Calculated properties

* monoclinic Sr₄PI₅ in C2/m: r2SCAN+rVV10 shear modulus μ 12 GPa, Young modulus 30 GPa
* monoclinic In₂ZrSe₃ in P2₁/m: r2SCAN+rVV10 shear modulus μ 12 GPa, Young modulus 30 GPa
* tetragonal Cu₂PSe₄ in I-42m: DFT-r2SCAN shear modulus μ 14 GPa, Young modulus 37 GPa
* tetragonal Nb₂Co in I4/mcm: DFT-r2SCAN shear modulus μ 67 GPa, Young modulus 182 GPa
* tetragonal Ti₅Ir₃ in P4/mmm: DFT-r2SCAN shear modulus μ 76 GPa, Young modulus 202 GPa
* orthorhombic dichromium carbide in Pnnm: DFT-PBEsol shear modulus μ 162 GPa, Young modulus 412 GPa
* La4BiTe3 in I4/mmm: r2SCAN+rVV10 shear modulus μ 28 GPa, Young modulus 73 GPa
* hP12-tungsten diboride in P6₃/mmc: DFT-PBEsol shear modulus μ 234 GPa, Young modulus 571 GPa
* tetragonal dichromium boride: DFT-r2SCAN shear modulus μ 205 GPa, Young modulus 504 GPa
* Pt4Cu3Sn in I4/mmm: DFT-r2SCAN shear modulus μ 67 GPa, Young modulus 182 GPa
* orthorhombic TiTa₂Mo in Immm: DFT-r2SCAN shear modulus μ 73 GPa, Young modulus 194 GPa
* cubic Ca₃Rh₄Sn₄ in I-43m: DFT-r2SCAN shear modulus μ 26 GPa, Young modulus 71 GPa
* rhombohedral Sc₅N₄ in R-3m: DFT-PBEsol shear modulus μ 96 GPa, Young modulus 238 GPa
* monoclinic Sr₇Cu₁₆TiO₂₄ in Cm: DFT-r2SCAN shear modulus μ 43 GPa, Young modulus 114 GPa
* hexagonal Sc₅Si₃ in P6₃/mcm: DFT-r2SCAN shear modulus μ 77 GPa, Young modulus 180 GPa
* hexagonal Li₂BaMg₃ in P6/mmm: r2SCAN+rVV10 shear modulus μ 11 GPa, Young modulus 29 GPa
* MgIr2Si in P4/mmm: DFT-r2SCAN shear modulus μ 98 GPa, Young modulus 251 GPa
* rhombohedral TiV₂C₂ in R-3m: DFT-r2SCAN shear modulus μ 139 GPa, Young modulus 349 GPa
* tetragonal Fe₅Pd₇ in P4/mmm: DFT-PBEsol shear modulus μ 85 GPa, Young modulus 224 GPa
* monoclinic Ag₃PbP₇ in P2₁/m: DFT-r2SCAN shear modulus μ 29 GPa, Young modulus 71 GPa
* tetragonal Ca₅Au₂Sb in I4/mcm: r2SCAN+rVV10 shear modulus μ 20 GPa, Young modulus 53 GPa
* orthorhombic Li₅Sr₂Pd₅ in Pmmm: DFT-r2SCAN shear modulus μ 25 GPa, Young modulus 65 GPa
* triclinic Sr₂₄Hf₆O₃₅S in P1: DFT-r2SCAN shear modulus μ 47 GPa, Young modulus 121 GPa
* triclinic AuGa₂₄B₇N₃₂ in P1: DFT-r2SCAN shear modulus μ 111 GPa, Young modulus 281 GPa